crystal	case	theory	remark	result
reaction Rh(cyclo[CCH2CH2CHCHCH2CH2CH])(acac)* → Rh(acac)* + cyclo[CCH2CH2CHCHCH2CH2CH]* on Rh(211)	acac: acetylacetonate	rev-vdW-DF2	this method missed its lab check; an adsorbate's ring lies on the surface, and has nearly left its metal	activation barrier from the adsorbed reactant 0.07 eV
CH3N(CH2)CH3* → CH3N(CH2)CH2* + H* on θ-CuAl2(101) (Al/Cu-terminated)	-	RPBE//rev-vdW-DF2	-	activation barrier from the adsorbed reactant 0.97 eV
the reaction Ni(CH2CHCH2)2* → Ni(CH2CHCH2)* + CH2CHCH2* on Ni/Si-terminated NiSi(111) precovered with 5.2 CH3 per nm²	1.16 nm² cell	RPBE//rev-vdW-DF2	the saddle has no imaginary mode on a rigid slab; the surface itself rearranges; the layer rearranges into a higher form than its reference, and a lower one may exist; getting through the layer probably has a higher barrier; the saddle is mainly another motion than the bond's breaking; the reactant is unbound in this method, so this means little	activation barrier from the adsorbed reactant 2.08 eV
bond-breaking step CF3CHO* → CF3CO* + H* on iodine-precovered iridium (111), 2.9 I nm⁻²	1.03 nm² cell	r2SCAN+rVV10//rev-vdW-DF2	the same calculation in rev-vdW-DF2 missed its lab check on clean surfaces' barriers; only an estimate, as no saddle converged	activation barrier from the adsorbed reactant 0.04 eV; reverse activation barrier from the separately adsorbed products 0.62 eV
the reaction CH3CH2I* → CH3CHI* + H* on Mo(110) precovered with 2.7 CH2CHCH2 per nm²	1.12 nm² cell	optB88-vdW//rev-vdW-DF2	the same calculation in rev-vdW-DF2 missed its lab check on clean surfaces' barriers; the barrier may be too high, as the path starts above the reactants' lowest state; a reactant or product has no intact minimum; further bonds break past the saddle	activation barrier from the adsorbed reactant 0.93 eV
CH3CH(CH3)OH* → CH3C(CH3)OH* + H* on Ru(0001) with 3.1 nm⁻² of preadsorbed N,N'-dimethylacetamidinate	1.59 nm² cell, Me-amd: N,N'-dimethylacetamidinate	r2SCAN+rVV10//rev-vdW-DF2	the same calculation in rev-vdW-DF2 missed its lab check on clean surfaces' barriers; the barrier may be too high, as the path starts above the reactants' lowest state	activation barrier from the adsorbed reactant 1.35 eV; energy of the transition state relative to the gas-phase reactant 0.89 eV
reaction Ni(EtCp)2* → Ni(EtCp)* + (EtCp)* on Al/Ni-terminated NiAl(110) precovered with 4.9 C2H5 per nm²	1.64 nm² cell	rev-vdW-DF2	this method missed its lab check on clean surfaces' barriers; only an estimate, as no saddle converged	activation barrier from the adsorbed reactant 1.75 eV; energy of the transition state relative to the gas-phase reactant 0.92 eV
elementary step CH3CH* → CH3C* + H* on the Al/Cu-terminated η2-CuAl(001) surface, with cell axes ordered b < c < a	-	optB88-vdW//rev-vdW-DF2	the same calculation in rev-vdW-DF2 missed its lab check	activation barrier from the adsorbed reactant 1.76 eV
reaction Ni(tmeda)Cl2* → NiCl2* + tmeda* on Ni(111)	tmeda: tetramethylethylenediamine	rev-vdW-DF2	this method missed its lab check; the barrier may be far too high, as the path may not begin at the reactant's lowest pose; it probably has a faster way to split; only an estimate, as no saddle converged	activation barrier from the adsorbed reactant 0.27 eV; energy of the transition state relative to the gas-phase reactant -1.94 eV
reaction Hf(CH3O)(MeCp)* → Hf(MeCp)* + CH3O* on Si-terminated HfSi(210) (axes b < c < a)	-	rev-vdW-DF2	this method missed its lab check	activation barrier from the adsorbed reactant 1.70 eV
reaction AlH3(N(CH3)3)* → AlH3* + N(CH3)3* on Al-terminated Al3Ta(110) precovered with 7.2 Br per nm²	1.4 nm² cell	optB88-vdW//rev-vdW-DF2	the same calculation in rev-vdW-DF2 missed its lab check on clean surfaces' barriers; the surface itself rearranges; the layer has a lower arrangement that the search missed; may include a further rebuilding of the surface; the saddle is mainly another motion than the bond's breaking	activation barrier from the adsorbed reactant 0.84 eV
CH2* dissociation to CH* + H* on the RuAl(110) surface exposing both Al and Ru	-	rev-vdW-DF2	this method missed its lab check	activation barrier from the adsorbed reactant 0.20 eV
the reaction Al(CH3)2Cl* → Al(CH3)2* + Cl* on Al-terminated γ-TiAl(110) precovered with 7.3 Br per nm²	1.37 nm² cell	optB88-vdW//rev-vdW-DF2	the same calculation in rev-vdW-DF2 missed its lab check on clean surfaces' barriers; the surface itself rearranges; the layer has a lower arrangement that the search missed; may include a further rebuilding of the surface	activation barrier from the adsorbed reactant 0.55 eV
AlHI* → AlH* + I* on D0₂₃-ZrAl3(110), Al-terminated	-	optB88-vdW//rev-vdW-DF2	the same calculation in rev-vdW-DF2 missed its lab check	activation barrier from the adsorbed reactant 0.06 eV
cleavage of hydrogen from surface-bound SiHBr, with SiBr and H both staying adsorbed, on Mo5Si3(110) terminated by silicon	-	r2SCAN+rVV10//rev-vdW-DF2	the same calculation in rev-vdW-DF2 missed its lab check	activation barrier from the adsorbed reactant 0.45 eV
reaction Ti(CH3)2Cp2* → Ti(CH2)(CH3)Cp2* + H* on Si-terminated C54-TiSi2(111) precovered with 8.8 Cl per nm²	1.82 nm² cell	optB88-vdW//rev-vdW-DF2	the same calculation in rev-vdW-DF2 missed its lab check on clean surfaces' barriers; the surface itself rearranges; the layer rearranges into a lower form than its reference; the barrier may be far too high, as the path may not begin at the reactant's lowest pose; counts from the reactant's rearranged layer; the top may be too high, as its layer is in a higher form than the reactant's; may include a further rebuilding of the surface; only an estimate, as no saddle converged	activation barrier from the adsorbed reactant 3.07 eV